{"compound": "MgLaNO", "space_group": "#26", "system": "Au_Mg, substitution level 1/8", "method": "r2SCAN", "theoretical max. energy gap near EF [eV]": 1.328, "theoretical gap between the highest occupied and lowest unoccupied levels [eV]": 0.000}